Simulation summary

We ran r2SCAN+U on Ruddlesden-Popper Sr3Fe2O6 in I4/mmm and found that its volumetric mass density is 5.14 g/cm³ and its formation energy ΔEcp relative to the most competing phases is -19 meV per atom.

We ran r2SCAN+rVV10 on orthorhombic intermetallic SrCaMgBi2 in Cmc21 and found that its volumetric mass density is 5.81 g/cm³, its formation energy ΔEcp relative to the most competing phases is -30 meV per atom and its cohesive energy is 3.18 eV/atom.

We ran r2SCAN meta-GGA on FeSi2 in Fm-3m and found that its volumetric mass density is 4.82 g/cm³, its formation energy ΔEcp relative to the most competing phases is 206 meV per atom and its N(EF) is 0.76 per eV per atom. In the lab, FeSi2 (Cmce) shows a density of 4.9 g/cm³ (300 K).

We ran r2SCAN meta-GGA on SrLaMnSbO6 in Pc and found that its volumetric mass density is 6.28 g/cm³, its formation energy ΔEcp relative to the most competing phases is 33 meV per atom and its cohesive energy is 5.48 eV/atom.

When tetragonal nickel niobium oxide NiNbO4 in I41md is calculated with r2SCAN meta-GGA, the volumetric mass density is 5.62 g/cm³, the formation energy ΔEcp relative to the most competing phases is 71 meV per atom and the cohesive energy is 5.79 eV/atom.

We ran r2SCAN meta-GGA on rhombohedral strontium tantalum oxide Sr2Ta15O32 in R-3 and found that its volumetric mass density is 9.18 g/cm³, its formation energy ΔEcp relative to the most competing phases is 4 meV per atom, its cohesive energy is 7.35 eV/atom and its N(EF) is 0.20 per eV per atom.

When tetragonal copper cadmium indium selenide CuCd2InSe4 in I-42m is calculated with r2SCAN meta-GGA, the volumetric mass density is 5.60 g/cm³, the formation energy ΔEcp relative to the most competing phases is 9 meV per atom and the cohesive energy is 2.97 eV/atom.

We ran r2SCAN meta-GGA on trigonal V2TbK2RbO8 in P-3m1 and found that its volumetric mass density is 3.92 g/cm³ and its formation energy ΔEcp relative to the most competing phases is -3 meV per atom.

When orthorhombic scandium hafnium gallium germanide ScHfGaGe3 in Amm2 is calculated with r2SCAN meta-GGA, the volumetric mass density is 7.89 g/cm³, the formation energy ΔEcp relative to the most competing phases is 25 meV per atom, the cohesive energy is 4.68 eV/atom and the N(EF) is 0.37 per eV per atom.

When rhombohedral intermetallic Sr2Ag12Al5 in R-3m is calculated with r2SCAN meta-GGA, the volumetric mass density is 7.30 g/cm³, the formation energy ΔEcp relative to the most competing phases is 18 meV per atom, the cohesive energy is 3.13 eV/atom and the N(EF) is 0.28 per eV per atom.

We ran r2SCAN meta-GGA on cubic calcium indium oxide CaIn5O8 in F-43m and found that its volumetric mass density is 6.18 g/cm³, its formation energy ΔEcp relative to the most competing phases is 55 meV per atom, its cohesive energy is 4.57 eV/atom and its N(EF) is 0.09 per eV per atom.

When orthorhombic copper manganese vanadium oxide CuMnVO4 in Cmcm is calculated with r2SCAN+U, the volumetric mass density is 4.79 g/cm³ and the formation energy ΔEcp relative to the most competing phases is 25 meV per atom.

We ran r2SCAN meta-GGA on tetragonal intermetallic Co4Pd3 in I4/mmm and found that its volumetric mass density is 10.38 g/cm³, its formation energy ΔEcp relative to the most competing phases is 47 meV per atom, its cohesive energy is 4.41 eV/atom and its N(EF) is 0.76 per eV per atom.

When chalcopyrite silver aluminium telluride is calculated with r2SCAN meta-GGA, the volumetric mass density is 5.27 g/cm³, the formation energy ΔEcp relative to the most competing phases is -46 meV per atom and the cohesive energy is 3.19 eV/atom.

When hexagonal intermetallic SmZnSn in P63/mmc is calculated with r2SCAN meta-GGA, the volumetric mass density is 7.72 g/cm³, the formation energy ΔEcp relative to the most competing phases is -82 meV per atom and the N(EF) is 0.17 per eV per atom.

When monoclinic Ca5B3O9F in Cm is calculated with r2SCAN+rVV10, the volumetric mass density is 2.94 g/cm³, the formation energy ΔEcp relative to the most competing phases is 13 meV per atom and the cohesive energy is 6.41 eV/atom.